Computed values

Crystal & Symmetry & System & Method & Remark & ΔE$_{sub}$ [eV] \\
\hline
La$_9$Al$_3$N$_2$ & P$\bar{3}$m1 & Cd atom occupying an Al lattice site (site 2 of 2), 1 in 6 & MACE-MPA-0 (machine-learned potential) & - & 0.21 \\
Mg$_6$YAg$_4$ & P$\bar{6}$m2 & Au atom occupying a Mg lattice site (4-fold site), 1 in 18 & MACE-MPA-0 (machine-learned potential) & - & -0.53 \\
Ti$_3$Mn$_8$Ga & P3m1 & Zr atom occupying a Ti lattice site (next to 12 Mn and 4 Ti), 1 in 9 & hybrid DFT (HSE06) & doubtful: the cells may differ in a second way, such as a distortion that only some of them made, so their differences needn't come from the stated change & 0.02 \\
ordered Y$_3$Sc$_{0.5}$In$_{0.5}$N$_4$ & P2/m & P atom occupying a N lattice site (site 3 of 4), 1 in 16 & optB88-vdW & doubtful: it includes the strain energy of another functional's geometry & 2.49 \\
ordered Hf$_{0.2}$Ti$_{0.8}$N & I4/mmm & Ta atom occupying a Hf lattice site, 1 in 5 & hybrid DFT (HSE06) & - & 1.20 \\
ThSi2-type YSi2 & I41/amd & Zr substituting for Y, 1 in 10 & PET-OMAD-S (machine-learned potential) & - & 0.73 \\
Li$_3$H$_3$N$_2$ & Pm & S atom occupying a N lattice site (4-fold site), 1 in 8 & DFT (r2SCAN) & doubtful & -0.53 \\
V$_5$Pd & C2/m & Cr atom occupying a vanadium lattice site (site 2 of 3), 1 in 20 & DFT (PBEsol) & - & 0.28 \\
ordered Hg$_{0.4}$Zn$_{0.6}$S & Cm & Ga atom occupying a Zn lattice site (site 3 of 3), 1 in 9 & vdW-DF-C09 & doubtful: it includes the strain energy of another functional's geometry & 0.89 \\
W$_2$MoSe$_2$Te$_4$ & P$\bar{6}$m2 & Nb atom occupying a Mo lattice site, 1 in 4 & MACE-MPA-0 (machine-learned potential) & doubtful: it includes the strain energy of another functional's geometry & -0.68 \\
α-ThSi2-type calcium disilicide & - & Sr atom occupying a Ca lattice site, 1 in 18 & DFT (r2SCAN) & - & 0.05 \\
Cd$_2$MnSbO$_6$ & C2/m & Hg atom occupying a Cd lattice site, 1 in 8 & AM05 & not the ground state; doubtful: it includes the strain energy of another functional's geometry & 1.38 \\
PuH3 & P-3m1 & Hf substituting for Pu, 1 in 12 & DFT-LDA & - & -0.63 \\
Cr$_2$Ir & Fd$\bar{3}$m & Sb atom occupying a Cr lattice site, 1 in 16 & vdW-DF-cx & doubtful: it includes the strain energy of another functional's geometry & 2.48 \\
Te & Pm-3m & Sb substituting for Te, 1 in 64 & PET-OMAD-S (machine-learned potential) & - & -0.10 \\
HfPtSi & Pnma & Cu atom occupying a Si lattice site, 1 in 8 & DFT (PBEsol) & - & 1.89 \\
ordered Hf$_2$Ge$_{0.5}$Si$_{0.5}$ & P4/mcc & vanadium atom occupying a Hf lattice site, 1 in 16 & DFT (r2SCAN) & - & 1.10 \\
Cd$_5$ZnS$_2$Te$_4$ & P1 & P atom occupying a Te lattice site (site 3 of 4), 1 in 8 & r²SCAN+rVV10+SOC & doubtful: it includes the strain energy of another functional's geometry & 1.40 \\
Ag$_2$TlAlS$_4$ & I$\bar{4}$ & Pb atom occupying an Ag lattice site (site 1 of 2), 1 in 8 & hybrid DFT (HSE06) & doubtful: it includes the strain energy of another functional's geometry & 0.97 \\
full-Heusler HfNi$_2$Sn & - & W atom occupying a Hf lattice site, 1 in 8 & DFT (r2SCAN) & doubtful & 2.68 \\
LaCoGa$_6$ & P4/mmm & Ge atom occupying a Ga lattice site (next to 2 Co and 3 Ga), 1 in 24 & DFT (r2SCAN) & - & 0.25 \\
chalcopyrite CuAlSe2 & I-42d & As substituting for Cu, 1 in 10 & PBEsol+D3(BJ) & doubtful: it includes the strain energy of another functional's geometry & 1.95 \\
In$_3$AsSb$_2$ & P$\bar{4}$m2 & Si atom occupying an In lattice site (site 3 of 4), 1 in 12 & DFT (r2SCAN) & doubtful & 1.42 \\
Ga$_2$AlAsSe$_3$ & Cm & Ge atom occupying an Al lattice site, 1 in 6 & DFT (PBEsol) & doubtful & 1.95 \\